| formula | symmetry | system | theory | remark | result |
|---|---|---|---|---|---|
| pristine RuAl(110) | - | surface Ru atom (bonded to H, 6 Al and 4 Ru, and to C of the adsorbate; 0.1 Å above the adsorbate-free surface's top heavy atom; one of 2 alike) beside intact adsorbed (2,4-dimethylpentadienyl)(ethylcyclopentadienyl)ruthenium, adsorbed at a surface density of 1.00 × 10¹⁴ per cm² | RPBE ΔSCF on r2SCAN+rVV10 geometries | its lab check passed, but had no case like this; partly dissociated, with a bond stretched by over 18% | Ru 3d5/2 binding energy shift relative to the substrate peak 0.10 eV |
| isolated neutral Ar–Ta atom pair | - | pair energy minus the sum of the isolated-atom energies, lowest state found | scalar-relativistic Hartree-Fock | not checked against measurements; lacks spin-orbit coupling, which matters here | V(r = 1.6 Å) 15.95 eV; V(r = 1.8 Å) 7.699 eV; V(r = 2 Å) 3.728 eV; V(r = 2.2 Å) 1.881 eV; V(r = 2.4 Å) 1.045 eV; V(r = 2.6 Å) 0.669 eV |
| hexagonal tantalum nitride (TaN) | P-6m2, no. 187 | boron interstitial migration, at rest B takes a site of N and pushes that atom out, at the highest saddle for diffusion within the (001) plane, B next to 2 N | r²SCAN | - | lower local-mode energy ħω_⊥ of boron transverse to the path (frozen host) 86 meV; ħω of B (stiffer of two modes perpendicular to the path, fixed host) 106 meV |
| cubic purple plague (AuAl2) | Fm-3m, no. 225 | V_{Au} center | PBEsol | the same calculation in r2SCAN missed its lab check on diffusion in compounds | effective defect formation energy in the stoichiometric compound at 300 °C 1.95 eV |
| BN | F-43m | C on N's site, charge 0, spin 1/2, about C3v symmetry, nucleus: B with 4 N at 1.56 Å, 3.88 Å from the atom with the most spin, mean of 3 alike | HSE06 | in a test radical the isotropic part was over 25% off the all-electron value | isotropic ¹¹B hyperfine coupling constant 0.68 MHz; b(¹¹B) (A∥ = a + 2b) 0.90 MHz |
| polar orthorhombic (Pca21) Hf0.5Zr0.5O2 with Ti on 6.25% of the cation sites | - | (111) film at +1% biaxial strain, one quasi-random Hf15Zr15Ti2O64 cell, lowest unconstrained path found for polarization reversal in 32 formula units | r2SCAN+rVV10 | not checked against measurements | transition-state energy for polarization switching, relative to the initial polar state 46.5 meV per formula unit |
| amorphous In-Ga-Zn-O (In:Ga:Zn = 4:2:3) | - | O atom (bonded to 1 In, 1 Ga and 1 Zn; 2.82 Å from the defect) at an O vacancy holding two H (charge +2; as one H on metal and a hydroxyl; the missing O was bonded to 1 In, 1 Ga and 2 Zn; nearest metals Ga at 1.8 Å, Zn at 2.1 Å, In at 2.5 Å, Zn at 2.9 Å and Zn at 3.5 Å) | r²SCAN | such values missed their lab check; a learned potential made the glass | ¹⁷O quadrupolar coupling constant C_Q 5.05 MHz; EFG asymmetry parameter η 0.34 |
| reaction Ti(CH3CH(CH3)OH)(CH3CH(CH3)O)2N* → Ti(CH3CH(CH3)O)2N* + CH3CH(CH3)OH* on N/Ti-terminated TiN(100) | - | - | rev-vdW-DF2 | - | Ti-O bond length in the transition state (breaking bond) 3.67 angstrom; magnitude of the TS imaginary frequency with the slab atoms held fixed 49 cm^-1; q_ads(TS), net Bader charge -0.86 e; ZPE(TS) − ZPE(reactant state) -0.02 eV |
| an isolated pair of neutral Ne and Cu atoms | - | lowest electronic state found, relative to the separate atoms | scalar-relativistic CCSD(T) | not checked against measurements | V(r = 1 Å) 43.83 eV; V(r = 1.1 Å) 26.26 eV; V(r = 1.2 Å) 15.83 eV; V(r = 1.3 Å) 9.705 eV; V(r = 1.5 Å) 3.700 eV; V(r = 1.6 Å) 2.421 eV |
| Al(CH3)2Br/Mo(111) | - | - | optB88-vdW//rev-vdW-DF2 | the same calculation in rev-vdW-DF2 missed its lab check on binding energies | harmonic Gibbs free energy of adsorption at 10 Pa and 200 °C -1.80 eV; harmonic Gibbs free energy of adsorption at 10 Pa and 300 °C -1.50 eV; harmonic Gibbs free energy of adsorption at 10 Pa and 400 °C -1.21 eV |
| hexagonal La2O3 | P-3m1 | Zn on La's site, net spin 0 μB at charge -1 and 1 μB at charge -2 | HISS | one charge is never the lowest (negative U); one vibration describes it poorly; from an extrapolated curve; such values missed their lab check | dimensionless Huang–Rhys coupling constant S for the defect relaxing in charge state -2 from its charge -1 geometry 63 |
| amorphous InGaZnO4 | - | Zn atom (bonded to 5 O; 2.23 Å from the defect) at interstitial H (charge +1; as a hydroxyl; nearest metals Zn at 2.2 Å, Ga at 2.4 Å, In at 2.7 Å, Ga at 2.8 Å and In at 2.9 Å) | HSE06 on r2SCAN geometries | such values missed their lab check; a learned potential made the glass | C_Q (e²qQ/h) of ⁶⁷Zn -18.8 MHz |
| tetragonal zirconia (ZrO2) | P42/nmc, no. 137 | Pd_{Zr} center | r²SCAN | - | QTAIM charge of the Pd atom with the defect in the +6 charge state 1.74 e; QTAIM charge of the Pd atom with the defect in the +3 charge state 1.62 e; QTAIM charge of the Pd atom with the defect in the +2 charge state 1.57 e; QTAIM charge of the Pd atom with the defect in the 0 charge state 1.54 e; QTAIM charge of the Pd atom with the defect in the -2 charge state 0.89 e; QTAIM charge of the Pd atom with the defect in the -3 charge state 0.55 e |
| amorphous SiO2 surface with an OH density of 4.1 nm⁻² | - | reaction [C4H9O3P]H* + HfCl4 → [C4H9O3P]HfCl3* + HCl at a full inhibitor layer of butylphosphonic acid (bound by BuPO3H2 + OH* → PC4H10O3* + H2O; 3.4 per nm²), cell footprint 1.45 nm² | optB88-vdW//r2SCAN+rVV10 | not checked against measurements; a chelated product may be lower; one patch of a glass that a learned potential made; the separated products may be too high; the slab has a lower form | reaction energy including product desorption, relative to the separated reactants -0.89 eV |
| monoclinic ordered In0.125Al0.875N | Cm, no. 8 | Ti_{In} center, ordered alloy | r2SCAN with HSE06 band edges | a further charge may be stable; this method missed its lab check | q_max (stable charge states) 1 e; minimum stable charge q_min 0.00 e |
| bare W(100) | - | one impact of a neutral 15 eV He atom, incident along the normal, on a line that passes 0.46 Å from W at the top and 1.80 Å from W 1.5 Å below the top, slab at 0 K, depths below the host's highest atom, negative above it | r2SCAN molecular dynamics | one trajectory, not a mean | E_kin of the slab at 14.8 fs 0.87 eV; E_kin of the slab at 17.3 fs 0.87 eV; E_kin of the slab at 19.9 fs 0.86 eV; E_kin of the slab at 22.4 fs 0.83 eV; E_kin of the slab at 27.4 fs 0.76 eV; E_kin of the slab at 29.8 fs 0.71 eV |
| orthorhombic hafnium oxide (HfO2) | Pca21, no. 29 | Cr_{Hf} center, μi = μi(pure element) for every species | HSE06 | a hybrid suits this metal reservoir poorly; not checked against measurements | formation energy with the Fermi level at midgap 4.88 eV; lowest-formation-energy charge state at midgap -1 e; formation energy (charge +2, Fermi level at VBM) 5.08 eV; formation energy (charge +1, Fermi level at VBM) 5.29 eV; formation energy (charge 0, Fermi level at VBM) 6.28 eV; formation energy (charge -1, Fermi level at VBM) 7.92 eV |
| splitting of the silicon model compound Si(SiH3)(OH)2-SiH3 at the Si-Si bond by the NH2O⁻ anion in water | - | plus 3 explicit H2O, etchant conc. 1 M, proceeding associatively | B3LYP-D4/C-PCM | this method missed its lab check | Gibbs free energy increase at 25 °C between the two points that define the ωB97M-V barrier 48.9 kJ mol⁻¹ |
| vacuum-separated HfO2 (101) slab containing 6 cation planes and constructed from the tetragonal structure (space group P42/nmc) | - | indexed on a 3.6 × 3.6 × 5.2 Å cell, bare, doped with 1 La for Hf and 1 interstitial H per 45 Å² cell, dopants in the outermost cation layer | LDA on r2SCAN+rVV10 geometries | the same calculation in r2SCAN+rVV10 missed its lab check; the doped film is only metastable; the doped film is only metastable with the dopants in the middle | dopant segregation energy (mid-film reference, negative when segregation is favored) -2.940 eV per La |
| Si(100)-(2×1):F with one F per dimer Si atom | - | recoil ejection of F from the surface, kick 25° from the outward normal at a random open azimuth to the F atom, which has 1 F-Si bond to the surface and is outermost, 1.18 nm² cell at 0 K | r2SCAN molecular dynamics | not checked against measurements | outward kinetic energy of the emitted fluorine atom far from the surface, estimated for a recoil of 7.344 eV 0.01 eV; outward kinetic energy of the emitted fluorine atom far from the surface, estimated for a recoil of 7.748 eV 0.41 eV; outward kinetic energy of the emitted fluorine atom far from the surface, estimated for a recoil of 9.164 eV 1.74 eV |
| gas-phase silylation reaction MoO2F2 + SiH2Cl2 → MoO2(SiHCl2)F + HF | - | - | transition-state theory with Eckart tunneling on r2SCAN-D4//ωB97X-D3(BJ) | not checked against measurements | log10 k at 100 °C (high-pressure limit, k in cm³ molecule⁻¹ s⁻¹) -36.7; log10 k at 200 °C (high-pressure limit, k in cm³ molecule⁻¹ s⁻¹) -32.0; log10 k at 300 °C (high-pressure limit, k in cm³ molecule⁻¹ s⁻¹) -28.8; log10 k at 400 °C (high-pressure limit, k in cm³ molecule⁻¹ s⁻¹) -26.6 |
| wurtzite AlN(0001) thin-film capacitor with its top and bottom Ag(110) electrodes shorted together | - | 8 cation layers thick, fcc Ag strained to match the film, abrupt interfaces, single domain, layers numbered along the polarization direction | r2SCAN+rVV10 | not checked against measurements; the electrode is strained by up to 7.0%; an electrode reconstructed | DOS at the Fermi level in cation layer 1 0.0023 per eV per cation; DOS at the Fermi level in cation layer 2 0.00098 per eV per cation; DOS at the Fermi level in cation layer 3 9.5e-05 per eV per cation; DOS at the Fermi level in cation layer 4 1.6e-05 per eV per cation; DOS at the Fermi level in cation layer 5 5.4e-05 per eV per cation; DOS at the Fermi level in cation layer 6 0.00024 per eV per cation |
| amorphous In-Ga-Zn-O (In:Ga:Zn = 2:2:1) | - | In atom (neighbours O at 2.12, 2.16, 2.16 and 2.18 Å; H at 1.75 Å; nearest metal Ga at 3.24 Å; 1.75 Å from the defect) at interstitial H (charge -1; as H on metal; nearest metals In at 1.7 Å, Ga at 2.5 Å, Ga at 2.6 Å, Zn at 3.2 Å and Ga at 3.3 Å) | r2SCAN ΔSCF | not checked against measurements; a learned potential made the glass; usually not the lowest form at this charge; includes a lasting rearrangement of the glass; without the cell's charged background, about 0.2 eV higher per unit of positive charge | In 3d core-level shift (CLS) from the mean In binding energy in the pristine film -0.33 eV |
| aqueous cleavage of the Si-O bond of Si(OH)3-OCH3 (a cluster model of deposited SiO2) by HF2⁻ | - | plus 3 explicit H2O, etchant conc. 1 M, proceeding associatively | ωB97M-V/SMD//B3LYP-D4 | this method missed its lab check; the change with temperature is unreliable | Gibbs energy of activation at 80 °C taken as the largest increase from the reactants or any preceding minimum 67.1 kJ mol⁻¹; per-bond log10 TST rate (rate in s⁻¹) for 1 M etchant at T = 80 °C 2.9 |